Formula & Symmetry & System & Method & Remark & Result \\
\hline
TiO2-II & Pbcn & S on O's site, in the growth that favours it most & r²SCAN with HSE06 band edges & - & ΔEf(q = +1) with the Fermi energy at the VBM 0.26 eV \\
GePdS2Se & #12 & interstitial sulfur (S_i), growth conditions most conducive to defect formation & r²SCAN+rVV10 with HSE06 band edges & further charges may be stable & ΔEf(q = -1) with the Fermi energy at the VBM 3.93 eV \\